First-principles data

Formula  Space group  System  Functional  Remark  Minimum Cu–As interatomic distance in charge state 0 [angstrom]  Displacement of Cu from the lattice site in charge state 0 [angstrom]
luzonite Ga3AlAs4  P-43m  Cu on Al's site, an ordered alloy  DFT-r2SCAN  this charge state isn't settled  2.35  0.08